r²SCAN+rVV10 with HSE06 band edges run on cubic PbSe(100)/cubic HfO2(111) interface (remark: this method missed its lab check) finished: conduction offset (film less substrate) = -2.47 eV
r²SCAN+rVV10 with HSE06 band edges run on tetragonal BiOBr(001)/tetragonal HfO2(001) interface (remark: this method missed its lab check) finished: conduction offset (film less substrate) = -2.43 eV
r²SCAN+rVV10 with HSE06 band edges run on tetragonal SrO2(001)/rhombohedral GeSb2Te4(0001) interface (remark: this method missed its lab check) finished: conduction offset (film less substrate) = 2.98 eV
r²SCAN+rVV10 with HSE06 band edges run on Pnma SnS(100) on F-43m SiGe(110) (remark: this method missed its lab check) finished: conduction offset (film less substrate) = -0.33 eV
r²SCAN+rVV10 with HSE06 band edges run on cubic PbS(100)/rhombohedral RbLaSe2(10-11) interface (remark: this method missed its lab check) finished: conduction offset (film less substrate) = -1.54 eV
r²SCAN+rVV10 with HSE06 band edges run on α-CdP2(100)/tetragonal BiOF(001) interface (remark: this method missed its lab check) finished: conduction offset (film less substrate) = 0.95 eV
r²SCAN+rVV10 with HSE06 band edges run on orthorhombic SrZnO2(001)/monoclinic Bi2O3(010) interface (remark: this method missed its lab check) finished: conduction offset (film less substrate) = 0.49 eV
r²SCAN+rVV10 with HSE06 band edges run on tetragonal Cs2HgO2(110)/orthorhombic Bi2GeO5(100) interface (remark: this method missed its lab check) finished: conduction offset (film less substrate) = 0.49 eV
r²SCAN+rVV10 with HSE06 band edges run on cubic PbSe(100)/trigonal SnS2(0001) interface (remark: this method missed its lab check) finished: conduction offset (film less substrate) = 0.11 eV
r²SCAN+rVV10 with HSE06 band edges run on P21/m Bi2In4S9(001) on P21/c LaTaO4(001) (remark: this method missed its lab check) finished: conduction offset (film less substrate) = -1.17 eV
r²SCAN+rVV10 with HSE06 band edges run on rhombohedral BaTiO3(11-20)/monoclinic BiScO3(010) interface (remark: this method missed its lab check) finished: conduction offset (film less substrate) = -0.30 eV
r²SCAN+rVV10 with HSE06 band edges run on cubic PbSe(111)/orthorhombic Ag3AsS4(010) interface (remark: this method missed its lab check) finished: conduction offset (film less substrate) = 0.12 eV
r²SCAN+rVV10 with HSE06 band edges run on cubic BaTe(100)/cubic Bi4Si3O12(100) interface finished: conduction offset (film less substrate) = -0.21 eV
r²SCAN+rVV10 with HSE06 band edges run on trigonal Pr2O2Se(0001)/matlockite-type PbBrF(001) interface (remark: 4f levels left out) finished: conduction offset (film less substrate) = 2.55 eV
r²SCAN+rVV10 with HSE06 band edges run on orthorhombic SrCaSi(001)/monoclinic Bi2Se3O10(100) interface (remark: this method missed its lab check) finished: conduction offset (film less substrate) = 0.60 eV
r²SCAN+rVV10 with HSE06 band edges run on cubic CsPbCl3(110)/cubic CdS(110) interface (remark: this method missed its lab check) finished: conduction offset (film less substrate) = -0.16 eV
r²SCAN+rVV10 with HSE06 band edges run on Pnma TlAgTe(101) on Fm-3m PbSe(100) finished: conduction offset (film less substrate) = 0.67 eV
r²SCAN+rVV10 with HSE06 band edges run on Fm-3m HfO2(111) on R-3m GeSb2Te4(0001) (remark: this method missed its lab check) finished: conduction offset (film less substrate) = 2.49 eV
HSE06 run on tetragonal MgSiAs2(001)/cubic Ge(100) interface, coincidence cell 2 (remark: this method missed its lab check) finished: conduction offset (film less substrate) = -0.03 eV
r²SCAN+rVV10 with HSE06 band edges run on tetragonal CaO2(001)/monoclinic LuTaO4(11-1) interface (remark: this method missed its lab check) finished: conduction offset (film less substrate) = -0.35 eV
r²SCAN+rVV10 with HSE06 band edges run on trigonal SrMg2Bi2(0001)/monoclinic Bi2Se3O10(100) interface (remark: this method missed its lab check) finished: conduction offset (film less substrate) = -0.06 eV
r²SCAN+rVV10 with HSE06 band edges run on tetragonal AlInP2(112) [zincblende (110)]/orthorhombic PbBr2(100) interface (remark: this method missed its lab check) finished: conduction offset (film less substrate) = 0.27 eV
r²SCAN+rVV10 with HSE06 band edges run on cubic MgS(100)/orthorhombic BiInO3(110) interface (remark: this method missed its lab check) finished: conduction offset (film less substrate) = 0.79 eV
r²SCAN+rVV10 with HSE06 band edges run on cubic Si(100)/cubic PbS(100) interface (remark: this method missed its lab check) finished: conduction offset (film less substrate) = 0.58 eV
r²SCAN+rVV10 with HSE06 band edges run on rhombohedral MgPSe3(0001)/tetragonal Bi2O2Se(112) interface finished: conduction offset (film less substrate) = 0.67 eV
r²SCAN+rVV10 with HSE06 band edges run on orthorhombic SnS(100)/cubic Ca3BiN(110) interface (remark: this method missed its lab check) finished: conduction offset (film less substrate) = -0.53 eV
r²SCAN+rVV10 with HSE06 band edges run on P-3m1 Ge2Sb2Te5(0001) on Cmcm TlI(001) finished: conduction offset (film less substrate) = -1.06 eV
r²SCAN+rVV10 with HSE06 band edges run on hexagonal PbI2(0001)/tetragonal SnO2(100) interface (remark: this method missed its lab check) finished: conduction offset (film less substrate) = 1.75 eV
r²SCAN+rVV10 with HSE06 band edges run on cubic RuSi(100)/orthorhombic PbBr2(100) interface (remark: this method missed its lab check) finished: conduction offset (film less substrate) = -0.13 eV
r²SCAN+rVV10 with HSE06 band edges run on F-43m InSb(110) on F-43m YNiBi(110) (remark: this method missed its lab check) finished: conduction offset (film less substrate) = -0.65 eV
HSE06 run on cubic Ge(110)/cubic Si(110) interface, coincidence cell 3 (remark: this method missed its lab check) finished: conduction offset (film less substrate) = 0.34 eV; vs measured: the interface of Si with Ge: conduction band offset = 0.05 eV (in size, (001) face, Ge deposited by CVD on (001) Si, probably not pseudomorphic, reverse-bias capacitance)
r²SCAN+rVV10 with HSE06 band edges run on monoclinic Bi2Se3O10(110)/tetragonal BaO2(001) interface (remark: this method missed its lab check) finished: conduction offset (film less substrate) = -0.78 eV